Calculated properties

[r2SCAN meta-GGA] monoclinic WRh2Pt4 (C2/m): average interband ε₂ between 800 and 2500 nm = 84